Calculated properties

Ta3TiW2C3 (P3m1, trigonal) by r²SCAN => density of states within about 0.2 eV of the Fermi energy 0.454 states/eV per atom
TiVS2Se2 (P-3m1, trigonal), in the unit cell of HfVS2Se2 by r2SCAN+rVV10 => density of states within about 0.2 eV of the Fermi energy 0.381 states/eV per atom, spin polarization around the Fermi energy 62.80 %, largest local magnetic moment (spin contribution) 1.361 μB, orbital magnetic moment of the most magnetic element -0.032 μB